Simulation summary

formula	case	functional	remark	ΔE$_B$(O 1s, initial state) with respect to the pristine-film O average [eV]	initial-state contribution to the O 1s binding energy shift, referenced to the same atom with no defect present [eV]
amorphous InGaZnO$_4$ cooled from the melt at 270 K/ps	O atom (bonded to 3 Ga; 3.73 Å from the defect) at interstitial H (charge +1; as a hydroxyl; nearest metals Ga at 2.5 Å, Ga at 2.6 Å, Ga at 2.7 Å, In at 2.8 Å and Zn at 2.8 Å)	r2SCAN meta-GGA	not checked against measurements; a learned potential made the glass; without the cell's charged background, about 0.2 eV higher per unit of positive charge; with the core hole its sign may differ	0.86	0.46